When cubic W<sub>2</sub>MoRu (Fm-3m, #225) is calculated with PET-OMAD-S (machine-learned potential), the cell volume per atom is 15.1 A^3/atom.
When tetragonal MgBe<sub>2</sub>ZnSe<sub>4</sub> (P-42m, #111) is calculated with PET-OMat-S (machine-learned potential), the cell volume per atom is 21.1 A^3/atom.
When rhombohedral AuZn<sub>2</sub>Ga (R3m, #160) is calculated with MS-PBEl, the cell volume per atom is 17.3 A^3/atom.
When trigonal Y<sub>3</sub>GaAl<sub>2</sub>N<sub>6</sub> (P3m1, #156) is calculated with SCAN+rVV10, the cell volume per atom is 14.3 A^3/atom.
We ran rVV10 on ScInS3 (P21/m) (-0.75% uniaxial strain along [010]) and found that its cell volume per atom is 24.9 A^3/atom.
We ran r²SCAN on rhombohedral CuAl<sub>4</sub>Si (R-3m, #166) and found that its cell volume per atom is 16.7 A^3/atom.
We ran optB88-vdW on monoclinic Bi<sub>2</sub>Si<sub>2</sub>O<sub>7</sub> (C2/m, #12) (at 12 GPa) and found that its cell volume per atom is 12.1 A^3/atom.
We ran N12 on KNa4CuO2Se (P4/mmm) (+3% uniaxial strain along [001]) and found that its cell volume per atom is 21.0 A^3/atom.
We ran PET-OMAD-S (machine-learned potential) on Sn3SiGe4 (Cm) (at 1.5 GPa) and found that its cell volume per atom is 26.0 A^3/atom.
When orthorhombic ZrTiN (Cmmm, #65) is calculated with r²SCAN, the cell volume per atom is 14.2 A^3/atom.
When orthorhombic Sc<sub>3</sub>Hf<sub>2</sub>ZrRu<sub>6</sub> (Immm, #71) is calculated with r²SCAN, the cell volume per atom is 16.6 A^3/atom.
When InAl3PSb3 (R3m) is calculated with LDA, the cell volume per atom is 27.4 A^3/atom.